Simulation summary

Task: estimate the rev-vdW-DF2 result for NH3* → NH2* + H* on Rh(111) at an hfac precoverage of 1.3 nm⁻² (1.57 nm² cell, hfac: hexafluoroacetylacetonate) (remark: this method missed its lab check on clean surfaces' barriers).
Answer: energy barrier for the surface reaction from the adsorbed initial state 1.74 eV and reverse activation barrier from the separately adsorbed products 1.29 eV

Q: What does RPBE//rev-vdW-DF2 give for the reaction Ir(CH2CHCHCH2)(Cp)* → Ir(CH2CHCHCH2)* + (Cp)* on Ir(211) precovered with 5.5 H per nm² (simulation cell of 1.82 nm² in the surface plane) (remark: the barrier may be far too high, as the path may not begin at the reactant's lowest pose; DFT didn't follow the whole path)?
A: The energy barrier for the surface reaction from the adsorbed initial state is 2.02 eV and the apparent activation barrier, referenced to the gas-phase reactant is 0.84 eV.